First-principles data

Calculations on Th2NiC2 (space group I4/mmm) with r2SCAN yield a formation energy per atom of -0.46 eV/atom.

Calculations on tetragonal barium cadmium antimonide BaCdSb$_{2}$ (space group I4/mmm, tetragonal) with r²SCAN+rVV10 yield a formation energy per atom of -0.76 eV/atom.

Calculations on tetragonal barium hafnium molybdenum oxide Ba$_{2}$HfMoO$_{6}$ (space group P4/mmm, tetragonal) with HSE06 yield a formation energy per atom of -2.92 eV/atom.

Calculations on tetragonal Os-Al compound OsAl$_{3}$ (space group P4$_{2}$/mnm, tetragonal) with PBE yield a formation energy per atom of -0.40 eV/atom.